Computed values

crystal & space group & system & theory & remark & formation energy [eV] \\
\hline
K3Cu3As2 & R-3m & neutral Cu vacancy, 32-atom cell, from the pure elements & LDA & doubtful: it includes the strain energy of another functional's geometry & 0.76 \\
Ba1 Fe2 O6 Sr1 & P4/mmm, no. 123 & neutral vacant Sr site ($\mathrm{Va_{Sr}}$), 40-atom cell, from the pure elements & AM05 & doubtful: it includes the strain energy of another functional's geometry & 8.92 \\
Ca1 P3 Rh4 & P4/mmm, no. 123 & neutral P-on-Ca antisite defect ($\mathrm{P_{Ca}}$), 32-atom cell, from the pure elements & PBEsol & - & 3.78 \\
Pd2Ag2Al & I4/mmm & neutral Ag vacancy, 25-atom cell, from the pure elements & SCAN+rVV10 & doubtful: it includes the strain energy of another functional's geometry & 1.21 \\
Mg3Si2 & P4/mbm & neutral Mg vacancy (4-fold site), 40-atom cell, Si-rich & r²SCAN+SOC & doubtful: it includes the strain energy of another functional's geometry & 1.13 \\
Al1 Sn2 Y1 & P4/mmm, no. 123 & neutral Y-on-Sn antisite defect ($\mathrm{Y_{Sn}}$), 32-atom cell, from the pure elements & HSE06 & doubtful: it includes the strain energy of another functional's geometry & -0.29 \\
Ge3 Mg2 O8 & P6$_3$mc, no. 186 & neutral Li interstitial ($\mathrm{Li_{i}}$), 26-atom cell, from the pure elements & r2SCAN & - & -0.16 \\
Ag1 Al3 Zr12 & P4/mmm, no. 123 & neutral Ag-on-Zr antisite defect ($\mathrm{Ag_{Zr}}$) (site 2 of 5), 32-atom cell, from the pure elements & PBEsol & - & 0.39 \\
C2 Mg1 Zr3 & P6$_3$/mmc, no. 194 & neutral C self-interstitial ($\mathrm{C_{i}}$), 36-atom cell, from the pure elements & r²SCAN+D3(BJ)-ATM & - & 0.02 \\
Ca2 Mn1 O6 Sb1 & C2/m, no. 12 & neutral Mn-on-Ca antisite defect ($\mathrm{Mn_{Ca}}$), 40-atom cell, from the pure elements & LDA & not the ground state; doubtful: it includes the strain energy of another functional's geometry & 4.53 \\
Al3 B2 In1 P6 & P1, no. 1 & neutral vacant Al site ($\mathrm{Va_{Al}}$) (site 2 of 3), 24-atom cell, from the pure elements & vdW-DF2 & doubtful: the cell, or its vacuum, may be too small for this result & 3.32 \\
Ca2 Co1 Sn8 & P4/mmm, no. 123 & neutral Sn-on-Ca antisite defect ($\mathrm{Sn_{Ca}}$), 33-atom cell, from the pure elements & HSE06 & doubtful: it includes the strain energy of another functional's geometry & 2.20 \\
N2 Ti4 Zn1 & Cmcm, no. 63 & neutral vacant Ti site ($\mathrm{Va_{Ti}}$) (3-fold site), 42-atom cell, from the pure elements & HSE06 & doubtful: it includes the strain energy of another functional's geometry & 3.18 \\
Sb4SSe3Te2 & Cm & neutral Sb vacancy (site 3 of 4), 30-atom cell, from the pure elements & MACE-MPA-0+D3(BJ) (machine-learned potential) & - & 1.49 \\
Mo1 Rh7 & Fm$\bar{3}$m, no. 225 & neutral vacant Mo site ($\mathrm{Va_{Mo}}$), 32-atom cell, Mo-rich & HSE06 & doubtful: it includes the strain energy of another functional's geometry & 1.71 \\
Au1 La2 Pt1 Zn4 & Amm2, no. 38 & neutral vacant Au site ($\mathrm{Va_{Au}}$), 32-atom cell, from the pure elements & TM & doubtful: it includes the strain energy of another functional's geometry & 1.74 \\